With PET-OMat-S (machine-learned potential), we obtain for Sn3Ge2SiN8 [Pm] (-2% biaxial strain in the (001) plane) a strain energy of 8.494 meV atom⁻¹ and an average in-plane stress (tensile positive) of -4.759 GPa. With MACE-MPA-0+D3(BJ) (machine-learned potential), we obtain for KLaRu2O6 [Amm2] (+4.5% biaxial strain in the (001) plane, other dimensions held) a strain energy of 54.21 meV atom⁻¹ and an average in-plane stress (tensile positive) of 14.26 GPa. Calculations on In4Ga3As7 [R3m] (-1% biaxial strain in the (0001) plane) with PBEsol yield a strain energy of 1.942 meV atom⁻¹ and an average in-plane stress (tensile positive) of -1.257 GPa. Calculations on LiCuB2C2 [#44] (+1.6% strain along [001], no Poisson relaxation) with PBEsol yield a strain energy of 3.264 meV atom⁻¹ and a σ (uniaxial, tension positive) of 8.364 GPa. With PBE, we obtain for InAlO3 (indium aluminum oxide) [#161] ((10-10)-plane biaxial strain: +0.5%) a strain energy of 0.385 meV atom⁻¹ and an average in-plane stress (tensile positive) of 1.484 GPa. Calculations on MnZnO3 (manganese zinc oxide) [#155] ((0001)-plane biaxial strain: -1.5%) with PET-OMat-S (machine-learned potential) yield a strain energy of 4.613 meV atom⁻¹ and an average in-plane stress (tensile positive) of -4.891 GPa. With SevenNet-l3i5+D3(BJ) (machine-learned potential), we obtain for Al2TaNbN4O2 [P1] (-2% biaxial strain in the (001) plane) a strain energy of 5.196 meV atom⁻¹ and an average in-plane stress (tensile positive) of -2.435 GPa. Calculations on InAl5N6 (indium aluminum nitride) [#8] (+2.4% (100) biaxial strain, out-of-plane dimension fixed) with CHGNet 0.3.0 (machine-learned potential) yield a strain energy of 14.82 meV atom⁻¹ and an average in-plane stress (tensile positive) of 8.269 GPa. Calculations on a two-dimensional structure of ordered W0.5Mo0.5Te2 (strained -0.8% along both in-plane axes) with PET-OMat-S (machine-learned potential) yield a strain energy of 1.587 meV atom⁻¹ and an average in-plane stress σ_2D (+ tensile, − compressive) of -0.875 N/m. Calculations on ordered Cd0.5Zn0.5Se [#115] ((001)-plane biaxial strain: +3%) with PBEsol yield a strain energy of 7.468 meV atom⁻¹ and an average in-plane stress (tensile positive) of 1.599 GPa. With Tersoff (force field), we obtain for ordered Ge0.375Si0.625 [#25] ((001)-plane biaxial strain: +2%) a strain energy of 7.547 meV atom⁻¹ and an average in-plane stress (tensile positive) of 2.832 GPa. With MACE-MPA-0 (machine-learned potential), we obtain for CoPtSi2 (cobalt platinum silicide) [#4] (-3% (001) biaxial strain, out-of-plane dimension fixed) a strain energy of 39.00 meV atom⁻¹ and an average in-plane stress (tensile positive) of -18.35 GPa. With SevenNet-0 (machine-learned potential), we obtain for Mn3O4 (manganese oxide) [#141] ((100)-plane biaxial strain: +1%) (remark: not the ground state) a strain energy of 1.356 meV atom⁻¹ and an average in-plane stress (tensile positive) of 1.817 GPa. With PBE, we obtain for BaTiO3 (barium titanium oxide) [#38] ((100)-plane biaxial strain: +1.2%) a strain energy of 1.153 meV atom⁻¹ and an average in-plane stress (tensile positive) of 1.220 GPa. Calculations on tetragonal PbTiO3 ((001)-plane biaxial strain: +1%) with LDA yield a strain energy of 1.726 meV atom⁻¹ and an average in-plane stress (tensile positive) of 2.377 GPa. With PET-OMat-S (machine-learned potential), we obtain for Ta3Zr2NbN3 (tantalum zirconium niobium nitride) [#8] ((001)-plane biaxial strain: +0.5%) a strain energy of 0.818 meV atom⁻¹ and an average in-plane stress (tensile positive) of 1.837 GPa. Calculations on CoNiSi4 (cobalt nickel silicide) [#166] (+3% (10-10) biaxial strain, out-of-plane dimension fixed) with PET-MAD-S 1.6 (machine-learned potential) yield a strain energy of 23.37 meV atom⁻¹ and an average in-plane stress (tensile positive) of 9.517 GPa. Calculations on PtPdF8 (platinum palladium fluoride) [#5] (-1% strain applied along the [100] axis) with PET-MAD-S 1.6 (machine-learned potential) yield a strain energy of 0.179 meV atom⁻¹ and a σ (uniaxial, tension positive) of -0.449 GPa. With SevenNet-l3i5 (machine-learned potential), we obtain for ordered NiGe0.25Si0.75 [#146] ((0001)-plane biaxial strain: -0.5%) a strain energy of 0.215 meV atom⁻¹ and an average in-plane stress (tensile positive) of -0.583 GPa. With SevenNet-l3i5 (machine-learned potential), we obtain for Li4TaBiNb2O12 [#146] (+3% strain along [0001], no Poisson relaxation) a strain energy of 6.158 meV atom⁻¹ and a σ (uniaxial, tension positive) of 5.721 GPa. Calculations on 6H-SiC (+1.6% (0001) biaxial strain, out-of-plane dimension fixed) with Vashishta (force field) yield a strain energy of 8.264 meV atom⁻¹ and an average in-plane stress (tensile positive) of 7.682 GPa. With rigid-ion Morse (force field), we obtain for MgZnGeO4 [#74] (+2% strain along [100], no Poisson relaxation) a strain energy of 4.141 meV atom⁻¹ and a σ (uniaxial, tension positive) of 6.272 GPa. Calculations on Pb3Zr2TiO9 (lead zirconium titanium oxide) [#6] ((001)-plane biaxial strain: +2%) with SevenNet-0+D3(BJ) (machine-learned potential) (remark: doubtful) yield a strain energy of 5.916 meV atom⁻¹ and an average in-plane stress (tensile positive) of 3.183 GPa. With PBEsol, we obtain for rutile SnO2 [#136] ((001)-plane biaxial strain: -1%) a strain energy of 2.446 meV atom⁻¹ and an average in-plane stress (tensile positive) of -3.037 GPa. With SevenNet-l3i5 (machine-learned potential), we obtain for ZrGe2SiO8 [#5] ((001)-plane biaxial strain: -1.5%) a strain energy of 0.711 meV atom⁻¹ and an average in-plane stress (tensile positive) of -0.409 GPa. Calculations on TaN (tantalum nitride) [#109] ((110)-plane biaxial strain: -1%) with r2SCAN yield a strain energy of 5.446 meV atom⁻¹ and an average in-plane stress (tensile positive) of -8.258 GPa. Calculations on β-tin-type InSb [I-4m2] (+1.6% biaxial strain in the (001) plane, other dimensions held) with PBE+D3(BJ) (remark: doubtful) yield a strain energy of 5.822 meV atom⁻¹. Calculations on Cu3Au-type MnNi3 ((001)-plane biaxial strain: -1.5%) with SevenNet-l3i5 (machine-learned potential) yield a strain energy of 3.189 meV atom⁻¹ and an average in-plane stress (tensile positive) of -3.096 GPa. With MACE-MPA-0 (machine-learned potential), we obtain for MgCoGeO4 [#74] ((010)-plane biaxial strain: +0.5%) a strain energy of 0.455 meV atom⁻¹ and an average in-plane stress (tensile positive) of 1.364 GPa. Calculations on MnNiP [P-62m] (+1.6% biaxial strain in the (11-20) plane, other dimensions held) with PET-OMat-S (machine-learned potential) yield a strain energy of 5.411 meV atom⁻¹ and an average in-plane stress (tensile positive) of 4.455 GPa. Calculations on W2MoGeSi5 [#8] (-1% strain applied along the [010] axis) with PBE yield a strain energy of 1.906 meV atom⁻¹ and a σ (uniaxial, tension positive) of -4.255 GPa. With PBE, we obtain for rhombohedral LaGaO3 (-0.75% strain applied along the [0001] axis) a strain energy of 0.521 meV atom⁻¹ and a σ (uniaxial, tension positive) of -1.840 GPa.